Calculated properties

We ran r2SCAN on Sc<sub>6</sub>O<sub>5</sub> in C2/m and found that its density ρ is 4.37 g/cm³, its decomposition energy (negative if stable) is 72 meV atom⁻¹, its cohesive energy E<sub>c</sub> is 6.34 eV atom⁻¹ and its electronic density of states at the Fermi level N(E<sub>F</sub>) is 0.47 per eV per atom. We ran r2SCAN on CuAl<sub>8</sub>Si<sub>7</sub>O<sub>28</sub> in P1 and found that its net magnetic moment μ is 0.02 μB per atom.